Computed values

1. CaGa2SiP3N (Cm, #8): SevenNet-0 (machine-learned potential) (remark: doubtful: the cell and its end members may not have kept one structure) energy of mixing from CaGa2SiN4 and CaGa2SiP4 in the I-42m structure 46.18 meV/atom
2. CaGa2SiP2N2 (Fmm2, #42): DFT-PBEsol (remark: doubtful: the cell and its end members may not have kept one structure) energy of mixing from CaGa2SiN4 and CaGa2SiP4 in the I-42m structure 118.3 meV/atom